Calculated properties

When substitutional W (Ni site) at the (110) twin boundary of NiSi in the MnP structure (with 2.94 solute atoms per square nanometre) is calculated with PBEsol + Landauer transport (remark: the same calculation in r2SCAN missed its lab check on pure metals' clean boundaries; may not be converged), the additional specific resistance due to the solute is 0.69 fΩ m², the RA product is 1.84 fΩ m², the electron reflection coefficient R (mean) is 53.1 % and the Landauer conductance per unit area is 0.2888 ×10¹⁵ S/m².

We ran r2SCAN+rVV10 on an unsupported 4-cation-layer HfO₂ (010) slab cleaved from the antipolar Pbca phase (bare slab, Miller indices for a 10.0 × 5.2 × 5.0 Å cell) (remark: this method missed its lab check; it may have no barrier to the lower form; only metastable) and found that its relative change in interlayer spacing from the bulk value for cation layers 1 and 2 (layer 1 at the surface, mean of the two faces) is -4.6 % and its relative change in interlayer spacing from the bulk value for cation layers 2 and 3 (layer 1 at the surface, mean of the two faces) is 1.2 %.

When an O atom (bonded to 2 In and 2 Zn at 1.88 to 2.27 Å) in amorphous InGaZnO4 of low density (5.24 g/cm³) (defect-free, quenched sample 5) is calculated with HSE06 on r2SCAN geometries (remark: such values missed their lab check; a learned potential made the glass), the nuclear quadrupole coupling constant C_Q of ¹⁷O is -0.81 MHz.

When scandium-doped wurtzite AlN (4.17% of cation sites) (σ = 0, single SQS configuration, Al₄₆Sc₂N₄₈) is calculated with DFT (PBEsol), the ε⊥^S (static, E ⊥ c) is 8.48 and the εzz (static, z ∥ c) at constant strain is 10.19.

We ran r2SCAN+rVV10 on β-Si3N4(0001) with 6.0 NH2 and 6.0 NH per nm², after replacing 2.0 NH2 per nm² by Br (1.50 nm² cell) and found that its vacuum potential energy step change from the unmodified surface, relative to the deep-slab potential is 0.95 eV.

We ran r2SCAN on r2SCAN+rVV10 geometries on a W atom (in C5O5W; bonded to 5 C, and to 3 Ru of the surface) of reacted W(CO)6 (split into C5O5W (on Ru) and CO (on Ru)) on clean Ru(0001) surface (coverage 0.99 × 10¹⁴ cm⁻²) (remark: other products may be lower) and found that its Q_Bader of W (ground state) is 1.42 e, its Bader atomic charge q(W) in the core-hole final state, hole charge counted is 1.03 e and its increase in the adsorbate's Bader electron population with the core hole (an overestimate of the charge transfer) is 1.04.

We ran RPBE//rev-vdW-DF2 on the reaction Ru(C6H6)(chd)* → Ru(cyclo[CH2CHCHCHCHCH])(C6H6)* + H* on Ru/Si-terminated CsCl-type RuSi(110) (chd: 1,3-cyclohexadiene) (remark: this method puts whole depositions too far uphill) and found that its reaction energy with each species adsorbed separately is 0.91 eV.

We ran ωB97M-V//ωB97X-D3(BJ) on e + NbO₂(OH) → O + NbO(OH)+ + 2e (dissociative ionization, gas phase) (remark: not checked against measurements) and found that its thermochemical threshold Eth(0 K) is 13.98 eV.

When the reaction of Al(CH₃CH(CH₂)CH₃)3Cl* with RhCl₂* to give Al(CH₃CH(CH₂)CH₃)2Cl* and Rh(CH₃CH(CH₂)CH₃)Cl₂* on the Al/Rh-terminated (110) surface of RhAl is calculated with harmonic transition-state theory on optB88-vdW//rev-vdW-DF2 (remark: the same calculation in rev-vdW-DF2 missed its lab check on barriers; a much lower path may exist; further bonds break past the saddle), the base-10 logarithm of the per-site forward rate constant in s⁻¹ at 200 °C and unit coverages is 0.8, the base-10 logarithm of the per-site forward rate constant in s⁻¹ at 300 °C and unit coverages is 3.0 and the base-10 logarithm of the per-site forward rate constant in s⁻¹ at 400 °C and unit coverages is 4.5.

We ran harmonic transition-state theory on RPBE//rev-vdW-DF2 on HI* dissociation to H* and I* on the Cu(111) surface (remark: the path may rise further; only an estimate, as no saddle converged) and found that its common logarithm of the rate constant of the back reaction in s⁻¹ per site, at 300 °C and unit coverages is 1.3 and its log10 of the reactive sticking probability at 300 °C is -3.3.

We ran HSE06 (partly with r2SCAN force constants) + T-matrix and Boltzmann transport on Y on the C site in β-SiC (+3 charge state, Y displaced from the lattice site on relaxation, without phonon–carrier scattering) (remark: the same calculation in r2SCAN missed its lab check on dopants that give free carriers; the defect's scattering is probably a little low; may not be converged in the phonon mesh; rough, as it's largely extrapolated to long waves; from a small supercell, whose images affect the defect strongly) and found that its phononic thermal conductivity at 300 K with 1 × 10²¹ defects per cubic centimetre is 42.1 W/mK.

We ran DFT (r2SCAN) on an O atom (bonded to 2 In and 2 Zn; 2.90 Å from the defect) at interstitial H (charge +1; as a hydroxyl; nearest metals Zn at 2.3 Å, In at 2.3 Å, Zn at 2.4 Å, Ga at 2.7 Å and Zn at 3.0 Å) in a-In–Ga–Zn–O with cation ratio In:Ga:Zn = 2:1:3 (remark: not checked against measurements; a learned potential made the glass; without the cell's charged background, about 0.2 eV higher per unit of positive charge; with the core hole its sign may differ) and found that its initial-state contribution to the O 1s binding energy shift from the average over O atoms in the defect-free film is 0.13 eV and its initial-state O 1s core-level shift (CLS) from the same atom's binding energy in the pristine structure is 0.17 eV.

We ran harmonic transition-state theory on optB88-vdW//rev-vdW-DF2 on the reaction Mo(CH2CCH2)Cp(CO)2* → MoCp(CO)2* + CH2CCH2* on Mo(321) (remark: the same calculation in rev-vdW-DF2 missed its lab check on barriers; the barrier may be too low, as DFT didn't follow the whole path) and found that its log10(kf/s⁻¹) at 200 °C is 2.6, its log10(kf/s⁻¹) at 300 °C is 4.6, its log10(kf/s⁻¹) at 400 °C is 6.0 and its common logarithm of the rate constant of the back reaction in s⁻¹ per site, at 300 °C and unit coverages is -2.4.

We ran hybrid DFT (HSE06) on Cu on Hf's site in HfZrO4 [Pc] (polar orthorhombic phase, Hf and Zr in alternate (001) planes, charge -1, spin 1, about C1 symmetry, nucleus: O with 1 Cu at 2.09 Å, 1 Hf at 2.13 Å and 2 Zr at 2.13 to 2.25 Å, 2.09 Å from the atom with the most spin) and found that its ¹⁷O principal hyperfine coupling constant (smallest in magnitude) is -11.0 MHz, its principal component of A(¹⁷O) with the second-largest magnitude is -11.6 MHz, its ¹⁷O principal hyperfine coupling constant (largest in magnitude) is -47.6 MHz and its core contribution to the ¹⁷O Fermi contact term is 9.97 MHz.

When Ir adatom on a free-standing 1H-MoTe₂ monolayer with a V_Te2 column vacancy (top and bottom Te of the same column missing) is calculated with RPBE on r2SCAN+rVV10 geometries (remark: the same calculation in r2SCAN+rVV10 missed its lab check), the adsorption energy at the most stable site, relative to the isolated atom (positive = bound) is 5.83 eV, the relative energy of the permeation transition state (reference: isolated atom) is -5.65 eV, the lowest-energy-site energy with respect to an adatom on the pristine monolayer is -3.10 eV and the energy relative to an adatom on the pristine sheet at the transition state for passing through is -2.93 eV.

We ran r2SCAN+rVV10 on the coherent Mo/TiN(100) film-substrate system, with Mo strained to the bare substrate (remark: this method missed its lab check on wetting) and found that its formation energy per atom of monolayer 1 relative to the unstrained bulk metal (negative = wetting) is 1.73 eV, its ΔEf (ML 2) per atom vs. unstrained bulk metal is -0.22 eV, its ΔEf (ML 3) per atom vs. unstrained bulk metal is 0.30 eV, its excess surface energy of the monolayer-covered substrate over the bare substrate, bulk-metal reference is 3.11 J/m2 and its binding energy per atom of the first monolayer relative to free atoms (positive = bound) is 4.25 eV.